DFT results

Crystal & Symmetry & Functional & Remark & Formation energy [eV/atom] \\
\hline
CdSnO2 & P4/nmm & MACE-MPA-0 (machine-learned potential) & doubtful: it includes the strain energy of another functional's geometry & -1.13 \\
HfNbO4 & R-3m & SevenNet-0 (machine-learned potential) & - & -2.89 \\
IrCo2NiSi8 & C2/m & r²SCAN & - & -0.45 \\
PdAg5Sn2 & Pmm2 & PET-OMat-S (machine-learned potential) & - & -0.11 \\